Calculated properties

Na2NiCoO4 in P2/m | r2SCAN (remark: the magnetic order is undecided) | site magnetic moment (max.) 0.95 μ_B | μ_0M_s 0.15 T | FM stabilisation energy against the most favourable competing order 1 meV per magnetic atom